Simulation summary

1. disordered RuO2 on Ru(0001) with an OH density of 3.8 nm⁻² (ruthenium native-oxide model), tricarbonyl(trimethylenemethane)ruthenium adsorbed on a full inhibitor layer of butylphosphonic acid (bound by BuPO3H2 + OH* → PC4H10O3* + H2O; 3.8 per nm²), less one molecule per cell,, surface cell area 1.57 nm²: r2SCAN+rVV10 (remark: not checked against measurements; its electronic state is in doubt; one patch of a glass that a learned potential made; the reference layer relaxed to a lower form) molecular adsorption energy (negative if bound) -0.59 eV
2. amorphous HfO2 surface with 6.7 F atoms per nm², (cyclopentadienyl)tris(dimethylamido)hafnium adsorbed, surface cell area 1.19 nm²: optB88-vdW//r2SCAN+rVV10 (remark: not checked against measurements; one patch of a glass that a learned potential made; the slab has a lower form) molecular adsorption energy (negative if bound) -2.21 eV
3. clean (0001) surface of cobalt, bis(cyclopentadienyl)ruthenium adsorbed, surface cell area 0.84 nm²: optB88-vdW//r2SCAN+rVV10 (remark: not checked against measurements; crowded by its periodic images; the adsorbed molecule has a nearly broken bond) molecular adsorption energy (negative if bound) -1.24 eV
4. Si(110), with one H on each top Si atom, Mo(CO)6 adsorbed, 1.25 nm² cell: r2SCAN+rVV10 (remark: not checked against measurements) molecular adsorption energy (negative if bound) -0.33 eV
5. clean (0001) surface of ruthenium, bis(ethylcyclopentadienyl)ruthenium adsorbed on a full inhibitor layer of octylphosphonic acid (bound by OctPO3H2 → PC8H18O3* + ½ H2; 5.7 per nm²), surface cell area 1.57 nm²: rev-vdW-DF2//r2SCAN+rVV10 (remark: not checked against measurements; includes a rearrangement of the surface) molecular adsorption energy (negative if bound) -0.46 eV
6. CoSi2(111) terminating in a Si-Co-Si sandwich layer, without adsorbates, MoF6 adsorbed, surface cell area 1.10 nm²: RPBE//r2SCAN+rVV10 (remark: not checked against measurements; includes a rearrangement of the surface; the adsorbed molecule has a nearly broken bond) molecular adsorption energy (negative if bound) -0.63 eV
7. bare Cu(110), bis(ethylcyclopentadienyl)ruthenium adsorbed on a full inhibitor layer of (dimethylamino)trimethylsilane (bound by SiMe3(NMe2) → SiC5H14N* + ½ H2; 1.9 per nm²), 1.08 nm² cell: rev-vdW-DF2//r2SCAN+rVV10 (remark: not checked against measurements) molecular adsorption energy (negative if bound) -0.70 eV
8. amorphous MoO3 with 4.1 OH per nm² (a model of molybdenum's native oxide), tricarbonyl(trimethylenemethane)ruthenium adsorbed on a full inhibitor layer of butanethiol (bound by BuSH + OH* → C4H9S* + H2O; 4.1 per nm²), 1.46 nm² cell: rev-vdW-DF2//r2SCAN+rVV10 (remark: not checked against measurements; one patch of a glass that a learned potential made) molecular adsorption energy (negative if bound) -0.65 eV